Simulation summary

Ca2Pt3Cu (R-3m), Li substituting for Cu, 1 in 4
functional: PET-OMat-S (machine-learned potential)
substitution energy E_sub: -0.2 eV

Sc8C3Se4O (R-3m), neutral Sc vacancy (next to 2 C and 1 O), 32-atom cell
functional: r2SCAN
average outward displacement of the defect's nearest neighbors: 0.183 angstrom
largest displacement of a host atom: 0.217 angstrom

LaPdTl (P31m), Hg substituting for Tl, 1 in 9
functional: HSE06
electronic density of states near the Fermi level (within about 0.4 eV): 0.547 states/eV per atom

LaCaAsSe (11-20) surface (R3m), 6.4 Å film
functional: HSE06
calculated smallest valence-to-conduction band gap at the same k-point: 0.850 eV

In2Ca4O (I41/amd), Mg replacing Ca (Mg_Ca) (13-fold site), 1 in 16
functional: r2SCAN+rVV10
remark: doubtful: it includes the strain energy of another functional's geometry
substitution energy E_sub: 0.8 eV

Ga2NiBa (10-10) surface (R-3m), 3.6 Å film
functional: r2SCAN
surface energy σ: 1.0 J m⁻²

AlGa4Rh (I4/mcm), Sn replacing Al (Sn_Al), 1 in 4
functional: HSE06
remark: doubtful
substitution energy E_sub: 1.0 eV

MnP-type IrSi (Pnma), (010) surface, 8.1 Å film
functional: LDA
remark: doubtful: it includes the strain energy of another functional's geometry
surface energy σ: 2.5 J m⁻²

PtSnGe (F-43m)
functional: PBEsol
bulk modulus K: 117 GPa

MoTa4S3Se7 (Cm), Cl replacing S (Cl_S) (site 1 of 3), 1 in 9
functional: r2SCAN+D3(BJ)
length of lattice vector a: 5.850 angstrom
lattice parameter b: 3.378 angstrom
unit cell dimension c: 31.76 angstrom
mean dopant-site bond length (CN = 3): 2.573 angstrom
relative change in volume per atom: 0.077 %

GaMnCa2O5 (Cm)
functional: HSE06
electronic density of states near the Fermi level (within about 0.4 eV): 0.015 states/eV per atom
maximum site-projected spin moment: 3.479 μ_B

Ra2LaOsO6 (Fm-3m)
functional: PBEsol
remark: not the ground state
electronic density of states near the Fermi level (within about 0.2 eV): 0.259 states/eV per atom
spin polarisation of the electronic states near the Fermi level: 51.74 %
polycrystalline shear modulus in the Voigt-Reuss-Hill approximation: 57.35 GPa
polycrystalline Young's modulus (Hill): 150.9 GPa
single-crystal elastic constant C11: 263.9 GPa
single-crystal elastic constant C12: 73.12 GPa

NiCo7 (Fm-3m)
functional: PET-OMat-S (machine-learned potential)
enthalpy of mixing ΔH_mix with respect to pure Fm-3m nickel and Fm-3m cobalt: -4.691 meV per atom
Poisson's ratio (Hill): 0.260
vL (polycrystal): 5.769 km/s
isotropic aggregate VS: 3.286 km/s
Debye temperature from elastic constants: 491.3 K

Ti2MoGe2Si4 (C222), (001) surface, 6.5 Å film
functional: HSEsol
electronic density of states near the Fermi level (within about 0.2 eV): 0.641 states/eV per atom

ZnCaPH (11-20) surface (P63mc), 9.9 Å film
functional: r2SCAN+rVV10
calculated smallest valence-to-conduction band gap at the same k-point: 1.560 eV

Ga2V3TaC2 (P3m1), Fe replacing vanadium (Fe_V) (site 1 of 3), 16.7% Fe
functional: PBEsol+DMFT
maximum long-time d-shell magnetic moment in the paramagnetic phase: 1.055 μ_B
largest instantaneous d-shell moment m_inst: 1.975 μ_B

Cd3Zn5S5Se3 (Cm), neutral Cu interstitial, 32-atom cell, from the pure elements
functional: HSE06
remark: doubtful: it includes the strain energy of another functional's geometry
formation enthalpy: 2.7 eV

Sc3NO3 (P21/m)
functional: r2SCAN+D3(BJ)-ATM
mean atomic volume: 11 Å³ per atom

Mg2SrP2 (11-20) surface (P-3m1), 6.4 Å film
functional: mBEEF
remark: doubtful: it includes the strain energy of another functional's geometry
surface energy σ: 1.0 J m⁻²

Ta2CN (P-6m2), neutral C vacancy, 36-atom cell
functional: r2SCAN
average outward displacement of the defect's nearest neighbors: 0.040 angstrom
largest displacement of a host atom: 0.042 angstrom

SiC2N4 (Pn-3m), Co replacing C (Co_C), 1 in 16
functional: HSE06
remark: doubtful
calculated largest eigenvalue gap in the neighborhood of the Fermi level: 2.041 eV

ZrHf2S3Se3 (R3)
functional: LDA
remark: doubtful: the gap is so narrow that the bands may be inverted
electron effective mass: 0.46 mₑ

GaInP2 (11-20) surface (P3m1), 6.0 Å film
functional: rev-vdW-DF2
electron affinity χ: 4.6 eV

SnPtO4 (Cmmm)
functional: MACE-MPA-0 (machine-learned potential)
mean atomic volume: 12 Å³ per atom

SnGe2 (I-4m2), Al replacing Ge (Al_Ge) (next to 4 Sn), 1 in 20
functional: r2SCAN
length of lattice vector a: 4.225 angstrom
unit cell dimension c: 18.05 angstrom
mean dopant-site bond length (CN = 4): 2.628 angstrom
relative change in volume per atom: 0.253 %

Zn3La2Ba (110) surface (P4/mmm), 10.7 Å film
functional: PBEsol
E_vac − EF: 2.8 eV

SbSe11Cl6 (Cm), far pair
functional: rVV10
remark: doubtful: the cells may differ in a second way, such as a distortion that only some of them made, so their differences needn't come from the stated change
calculated largest eigenvalue gap in the neighborhood of the Fermi level: 0.228 eV
calculated energy separation between the highest filled and lowest empty states: 0.228 eV

Hf7ZrFe2Ni2As4 (Cm)
functional: PBEsol
formation energy per atom: -0.8 eV per atom

LaY3Ni4O10 (Pm)
functional: r2SCAN
mean atomic volume: 12 Å³ per atom

Pb3Fe2TaO9 (P-3m1), neutral vacant Fe site (Vac_Fe), 30-atom cell, from the pure elements
functional: r2SCAN
remark: doubtful
formation enthalpy: 5.5 eV

Ga3NiMg2, (010) film, about 8 Å thick (on the ordered crystal's own axes)
functional: vdW-DF2
E_vac − EF: 4.1 eV

ZnSrC2N4 (P21/m), neutral C-on-Zn antisite (C_Zn), 32-atom cell, from the pure elements
functional: SG4
formation enthalpy: 2.7 eV